First-principles data

[PBEsol] Co9Ir (P-6m2): formation energy = 0.1 eV/atom
[MS1] Zr2SeTe3 (Pm), two-dimensional (2D) nanosheet, 1 layer thick (remark: doubtful: it includes the strain energy of another functional's geometry): formation energy = -1.0 eV/atom
[HSE06] Co5Ge3 (P6_3/mcm) (remark: doubtful: it includes the strain energy of another functional's geometry): formation energy = -0.1 eV/atom
[r2SCAN] In8N4P2SbAs (Cm): formation energy = 0.0 eV/atom
[PBEsol] Ta4Mo3Ir (Pmmm): formation energy = -0.3 eV/atom
[TM] YNbSe4 (I41/a): formation energy = -1.0 eV/atom
[r2SCAN] Cd2K2F2BrCl3 (Pm): formation energy = -2.0 eV/atom
[SOGGA] Pd4Cu5 (I4/mmm): formation energy = -0.1 eV/atom
[PBEsol] GaY4LaSe4 (Cm): formation energy = -1.7 eV/atom
[HSE06] BaLi2SiSTe2Se (Cm) (remark: doubtful: it includes the strain energy of another functional's geometry): formation energy = -1.2 eV/atom
[MS2] BaSb2Al2O7 (R32) (remark: doubtful: it includes the strain energy of another functional's geometry): formation energy = -2.5 eV/atom
[PBEsol] Sn2CuNiPd4 (Pmmm): formation energy = -0.4 eV/atom
[HSE06] Co2Mo (Cmcm) (remark: doubtful: it includes the strain energy of another functional's geometry): formation energy = 0.6 eV/atom
[PET-OMAD-S (machine-learned potential)] Pt2NbSe2STe3 (Cm) (remark: doubtful: it includes the strain energy of another functional's geometry): formation energy = -0.4 eV/atom
[HSE06] Ag2BeGeS4 (I-4): formation energy = -0.5 eV/atom
[PBEsol] Ga2In3Mg4 (C2/m): formation energy = -0.1 eV/atom
[LDA] OsRu2Pd4 (C2/m) (remark: doubtful: it includes the strain energy of another functional's geometry): formation energy = 0.1 eV/atom
[PBEsol] In4ZnCa (Cmcm): formation energy = -0.2 eV/atom
[r²SCAN+D3(BJ)] Ga2Cs2P2O (C2/m) (remark: doubtful: it includes the strain energy of another functional's geometry): formation energy = -1.0 eV/atom
[r2SCAN] In4Sb3P (P-43m): formation energy = -0.2 eV/atom
[WC] ZrScN2 (R-3m) (remark: doubtful: it includes the strain energy of another functional's geometry): formation energy = -2.3 eV/atom
[rev-vdW-DF2] ReMo2WS8 (Cm): formation energy = -0.9 eV/atom
[vdW-DF2] Ag4CuIn (P3m1) (remark: doubtful: it includes the strain energy of another functional's geometry): formation energy = 0.2 eV/atom
[PET-OMat-S (machine-learned potential)] AlSc2Y (P4mm): formation energy = -0.2 eV/atom